Calculated properties

When PtNi9Ge2 (P4/mmm) is calculated with DFT (r2SCAN), the states at Fermi level with spin-orbit coupling is 1.14 per eV per atom.
We ran DFT (r2SCAN) on HfTa2B6 (P6/mmm) and found that its bulk modulus is 296 GPa.
When SnAlSr2 (P2_1/m) is calculated with DFT (r2SCAN), the volume is 34.1 Å³ per atom.
We ran DFT (r2SCAN) on PtSc2Y (Cmcm) and found that its elastic constant (C11) is 115 GPa, its elastic constant (C12) is 50.8 GPa, its elastic constant (C13) is 65.8 GPa, its elastic constant (C22) is 104 GPa, its elastic constant (C23) is 52.6 GPa and its elastic constant (C33) is 92.2 GPa.
We ran r²SCAN+U on PuIn2KBr6 (R3) and found that its magnetic moment is 0.50 μB per atom.
We ran r²SCAN+U on Fe2MgCu3O8 (R-3m) and found that its bulk modulus is 189 GPa.
When W3MoTe2Se6 (P3m1) is calculated with r²SCAN shifted to the HSE06 gap + SOC, the calculated onset above band gap is 0.58 eV, the onset of direct absorption at 10 per μm is 1.79 eV, the direct absorption at 589 nm is 16 per μm and the efficiency of an ideal solar cell 0.5 μm thick by direct absorption is 14.0 %.
We ran DFT (r2SCAN) on C15 Rh2Sm and found that its bulk modulus is 161 GPa.